According to r2SCAN ΔSCF, a Ti atom (bonded to 1 O at 1.97 Å and 5 N at 2.05 to 2.21 Å; bonded to the added O; in the electrode's outer plane) at interstitial O (1.9 Å into the amorphous Al2O3 from the electrode's outer plane) in a stack of amorphous Al2O3 capacitor with TiN(001) electrodes (remark: atoms' shifts narrowly missed their lab check; one small model of the interface; the stack has a lower, rebuilt form; includes a wider rearrangement of the stack) has a Ti 2p core-level shift relative to the same atom in the defect-free structure of 0.29 eV.